r2SCAN predicts that Si at the Σ9 (221)[1-10] symmetric tilt grain boundary in fcc Cu (sitting substitutionally on Cu positions, solute excess counted as 2.61 solute atoms per nm²) has a min. Si-Cu interatomic distance, d_min of 2.33 Å, a QTAIM (Bader) atomic charge of the Si solute of 0.13 e and a GB expansion along the plane normal, referenced to the clean GB of -0.03 Å.